With PBE, we obtain for TiSiN2O [#9] a Hill shear modulus of 45.68 GPa, a Young's modulus (Voigt–Reuss–Hill average) of 120.7 GPa, a highest Gamma-point phonon wavenumber of the calculated cell of 930.9 cm^-1, a ν_VRH of 0.321, a longitudinal sound velocity vl (polycrystalline) of 7.909 km s⁻¹ and a transverse acoustic velocity vT in polycrystalline form of 4.062 km s⁻¹. Calculations on InGaAl8P10 [#6] with PBE yield a directional harmonic mean hole mass ⟨1/mh*⟩⁻¹ of 0.372 m_e and an enthalpy of mixing ΔH_mix from the R3m end members GaAl4P5 and InAl4P5 of -0.877 meV atom⁻¹.